Calculated properties

dried amorphous SiO2, with strained, exposed Si and 1.4 free OH per nm², reaction Ru(EtCp)2 → RuC14H17* + H* (Ru(EtCp)2 = bis(ethylcyclopentadienyl)ruthenium) at a full inhibitor layer of aniline (bound by aniline → C6H6N* + H*; 1.4 per nm²), less one molecule per cell,, 1.45 nm² cell
functional: optB88-vdW//r2SCAN+rVV10
remark: not checked against measurements; an unconfirmed saddle; crowded by its periodic images; one patch of a glass that a learned potential made; the slab has a lower form
activation energy Ea referenced to the adsorbed state: 0.72 eV

(-111) facet of monoclinic HfO2 bearing 2.3 terminal and 2.3 bridging hydroxyl (OH) groups per square nanometer, reaction C4H9S* + H* → BuSH at a full inhibitor layer of butanethiol (bound by BuSH + OH* → C4H9S* + H2O; 3.8 per nm²), 1.31 nm² cell
functional: transition-state theory on optB88-vdW//r2SCAN+rVV10
remark: r2SCAN+rVV10 missed its lab check on layers' densities and losses
Ea,des of the gaseous product at 250 °C (Arrhenius): 1.30 eV
250 °C desorption rate constant of the gaseous product, as log10(k/s⁻¹): 5.4

amorphous MoO3 with 4.1 OH per nm² (a model of molybdenum's native oxide), MoO2Cl2 adsorbed on a full inhibitor layer of acetic acid (bound by AcOH + OH* → C2H3O2* + H2O; 4.1 per nm²), less one molecule per cell,, 1.46 nm² cell
functional: HSE06-D3(BJ)//r2SCAN+rVV10
remark: not checked against measurements; a structure isn't fully relaxed; one patch of a glass that a learned potential made; the reference layer relaxed to a lower form
molecular E_ads, negative for exothermic adsorption: -0.68 eV

TiN(100) (clean surface), reaction RuO4 → RuO3* + O* at a full inhibitor layer of 1-hexyne (bound by BuCCH → C6H9* + ½ H2; 5.6 per nm²), less one molecule per cell,, 1.78 nm² cell
functional: optB88-vdW//r2SCAN+rVV10
remark: not checked against measurements; a surface atom is drawn up, over an unknown barrier; its electronic state is in doubt; the inhibitors move aside, over an unknown barrier; the top may be a constrained point on the way into the layer; the top of the way in, as none of the reaction's own was located
ETS − E(separated reactants): -0.71 eV
ΔE‡ shift of the TS level by the inhibitor (inhibited − uninhibited, best site on each): 5.36 eV